Simulation summary

At the r2SCAN+rVV10 level, the (110) face of Zn5N4H14O14 [No. 12] shows a surface energy of 0.44 J/m2.
According to r2SCAN with independent particles and HSE06's gap, at long wavelengths, MoHg2O4 [No. 7] has a long-wave birefringence by independent particles of 0.441 and a long-wave refractive index by independent particles of 2.37.
At the HSEsol level, CaMgMn2O4 [Pmn21] shows a formation energy of -2.41 eV/atom.
According to GGA-PBEsol, the (110) face of AlPt2Ti2Sb [No. 122] has a surface energy of 1.90 J/m2.